First-principles data

With r2SCAN+rVV10, we obtain for a shorted BaTiO3 FeCAP (P4mm phase, (001) orientation) with SrO-terminated SrRuO3(001) on both sides (13 cation layers, TiO2-terminated, cubic perovskite SrRuO3 strained to match the film, abrupt interfaces, single domain) (remark: the same calculation in HSE06 missed its lab check) an electron injection barrier at the electrode from which the polarization points away of 1.02 eV, an E_C − E_F at the interface that the polarisation points towards of 0.48 eV, a hole injection barrier at the electrode from which the polarization points away of 1.17 eV and an E_F − E_V at the interface that the polarisation points towards of 1.72 eV.